r²SCAN gives Gd2RuO6 (P212121, No. 19) a net magnetic moment μ of 1.78 μB per atom.
r²SCAN gives Sc3SbTe (P4/nmm, No. 129) (remark: the magnetic order is undecided) a net magnetic moment μ of 0.00 μB per atom.
r²SCAN gives Sc2AsS (R-3m, No. 166) a net magnetic moment μ of 0.00 μB per atom.
r²SCAN predicts that rhombohedral yttrium oxyfluoride (R-3m, No. 166) has a net magnetic moment μ of 0.00 μB per atom.
r²SCAN gives CsZr6Se8 (Pmm2) a net magnetic moment μ of 0.00 μB per atom.
r²SCAN predicts that Ca3TeO6 (R3) has a net magnetic moment μ of 0.00 μB per atom.
r²SCAN predicts that Ti16B31C (P-6m2, No. 187) has a net magnetic moment μ of 0.00 μB per atom.
r²SCAN gives InV3O9 (P-6c2, No. 188) a net magnetic moment μ of 0.00 μB per atom.
r²SCAN predicts that PdRuO4 (P2/m) has a net magnetic moment μ of 0.00 μB per atom.
HSE06+D3 predicts that Bi3Sc2IrO9 (P-3, No. 147) has a net magnetic moment μ of 0.00 μB per atom.
r²SCAN gives CaYGaGeO6 (Pm) a net magnetic moment μ of 0.00 μB per atom.
r²SCAN predicts that Sr2Hf3N5 (P21/m) has a net magnetic moment μ of 0.00 μB per atom.